plutonium palladium silicide (PuPd2Si2) (I4/mmm), (100) facet, 8.1 Å thick film; PBEsol+SOC (remark: not the ground state); surface energy 1.72 J/m²
Ba2CuWO6 (I4/mmm), neutral O vacancy (5-fold site), 30-atom cell; optPBE-vdW (remark: doubtful: the moment doesn't fit the electron count, so bands are partly filled on this k-mesh); net spin moment of the cell 0.681 μB; largest spin moment on one atom 0.351 μB